crystal; system; method; remark; result
clean (110)-oriented RuAl surface; Ti atom (bonded to 4 O, and to Ru of the surface) of intact adsorbed Ti(OMe)4, adsorbed at an areal density of 1.00/nm²; r2SCAN+rVV10; -; "shortest Ti–O bond length 1.81 angstrom; largest bonded Ti–O distance 2.07 angstrom; Ti–Ru bond length to the surface 2.37 angstrom; Δz above the uppermost heavy atom of the adsorbate-free surface 2.0 angstrom"
hydroxylated anatase TiO2(001), with 4.7 terminal OH per nm²; "Ti atom (in C9H21O3Ti; bonded to 3 O, and to 2 O of the surface) of the adsorbed product of the step O-H* + Ti(OiPr)4 → O-Ti(OiPr)3* + iPrOH, coverage 0.78 per nm²"; r2SCAN+rVV10; "the real surface's full reconstruction is left out; the product may have lower forms"; "shortest Ti–O bond length 1.78 angstrom; largest bonded Ti–O distance 1.89 angstrom; shortest Ti(adsorbate)–O(surface) bond length 1.92 angstrom; longest adsorbate–surface Ti–O bond 2.19 angstrom; Δz above the uppermost heavy atom of the adsorbate-free surface 1.3 angstrom"
TiN(111) with a complete O monolayer at the would-be N positions and 1/3 ML of H bound to O; "surface Ti atom (bonded to 3 O, and to 2 F and N of the adsorbate; 0.9 Å above the adsorbate-free surface's top heavy atom) beside reacted NF3 (split into F2N (on Ti) and F (on Ti)), adsorbed at an areal density of 1.08/nm²"; r2SCAN+rVV10; "an idealized termination; other products may be lower"; "shortest Ti–O bond length 1.83 angstrom; largest bonded Ti–O distance 2.16 angstrom; minimum substrate–adsorbate bond length d(Ti–F) 1.81 angstrom; max. Ti-F bond length (substrate-adsorbate) 2.20 angstrom; surface–adsorbate Ti–N bond length 2.12 angstrom"